compound & space group & system & method & remark & result \\
\hline
amorphous In-Ga oxide (In:Ga = 1:1) & - & O atom (bonded to 3 In and 1 Ga at 1.92 to 2.49 Å), defect-free, quenched sample 6 & LAK on r²SCAN geometries & such values missed their lab check; a learned potential made the glass; the sign means little, as η is near 1 & oxygen-17 quadrupolar coupling C_Q -2.30 MHz \\
SiO2 on Si0.5Ge0.5(001) strained to Si & - & Si dangling bond (backed by two Si and one Ge, a centre of the Pb family) near the interface, 0.9 Å into the Si0.5Ge0.5 from interface 1, total charge 0, reaction: Si• + HF → Si-F + H & LC-ωPBE & one path at one site in one model; the released atom ends up bonded, not free; an end point may not be fully relaxed; the path dips below its end; not checked against measurements & final-state energy, E$_{FS}$, with the bare neutral dangling bond and HF in the gas phase as the energy zero -0.13 eV \\
CH$_{3}$CH$_{2}$I* → CH$_{3}$CHI* + H* on Rh(111) already carrying 3.0 × 10¹⁴ CH$_{2}$CHCH$_{2}$/cm² & - & 1.01 nm² cell & r²SCAN+rVV10//rev-vdW-DF2 & the same calculation in rev-vdW-DF2 missed its lab check on clean surfaces' barriers; the barrier may be too high, as the path starts above the reactants' lowest state; the slab's lower magnetic state isn't used; the clean surface's value is doubtful & coverage-induced shift of the transition-state energy from its clean-surface value, both relative to the gas phase 1.04 eV \\
NiAl & Pm-3m & Zr migration by the vacancy mechanism, starting from Zr on Ni's site and a vacancy of Ni, whose lowest pair has Zr moved to Al's site & r2SCAN & not checked against measurements; the host rearranges differently round the pair and the lone vacancy & E$_{b}$(solute–vacancy), with E$_{b}$ > 0 for attraction 0.40 eV \\